Calculated properties

Q: What does PET-OMat-S (machine-learned potential) give for Au<sub>2</sub>Cu<sub>2</sub>AlIn<sub>3</sub>Te<sub>8</sub> in C2?
A: The formation energy is -0.27 eV/atom.

Q: What does TPSS give for BaAl<sub>2</sub>Ga<sub>2</sub>O<sub>7</sub> in P6<sub>3</sub>/m (remark: doubtful: it includes the strain energy of another functional's geometry)?
A: The formation energy is -2.63 eV/atom.

Task: estimate the hybrid DFT (HSE06) result for IrNiCu4 in P4/mmm (remark: doubtful: it includes the strain energy of another functional's geometry).
Answer: formation energy 0.16 eV/atom

Q: What does PET-MAD-S 1.6 (machine-learned potential) give for W<sub>2</sub>IrRh<sub>3</sub>Al<sub>2</sub> in I4mm?
A: The formation energy is -0.61 eV/atom.

Task: estimate the DFT (LDA) result for MgZn<sub>3</sub>SeTe<sub>3</sub> in Pmm2 (remark: doubtful: it includes the strain energy of another functional's geometry).
Answer: formation energy -0.57 eV/atom

Q: What does hybrid DFT (HSE06) give for Hf<sub>2</sub>TiRu<sub>4</sub>Al in Pmmm?
A: The formation energy is -0.98 eV/atom.

Q: What does r2SCAN+D3(BJ) give for ScIn<sub>2</sub>Se<sub>4</sub> in R-3m?
A: The formation energy is -1.04 eV/atom.

Q: What does hybrid DFT (HSE06) give for HfTa<sub>5</sub>Ir<sub>10</sub> in P2/m (remark: doubtful: it includes the strain energy of another functional's geometry)?
A: The formation energy is -0.78 eV/atom.

Task: estimate the PET-MAD-S 1.6 (machine-learned potential) result for Hg<sub>4</sub>ZnSe<sub>2</sub>Te<sub>3</sub> in Imm2.
Answer: formation energy -0.31 eV/atom

Q: What does DFT (PBEsol) give for CoPdSi in P4/nmm?
A: The formation energy is -0.61 eV/atom.

Task: estimate the GAM result for V<sub>3</sub>W<sub>3</sub>Cr<sub>2</sub> in Immm (remark: doubtful: it includes the strain energy of another functional's geometry).
Answer: formation energy 0.02 eV/atom

Q: What does DFT (PBEsol) give for D019 WIr<sub>3</sub>?
A: The formation energy is -0.36 eV/atom.

Task: estimate the PET-OMat-S (machine-learned potential) result for Ba<sub>2</sub>PdAg<sub>3</sub>Bi<sub>4</sub> in P-4m2.
Answer: formation energy -0.43 eV/atom

Q: What does MACE-MPA-0 (machine-learned potential) give for K2 O8 S1 Se1 in P1, no. 1?
A: The formation energy is -1.39 eV/atom.

Task: estimate the DFT (r2SCAN) result for MgRh<sub>4</sub>Se<sub>8</sub> in F-43m.
Answer: formation energy -0.57 eV/atom

Task: estimate the DFT (PBEsol) result for MgNi<sub>6</sub>In<sub>5</sub> in C2/m.
Answer: formation energy -0.16 eV/atom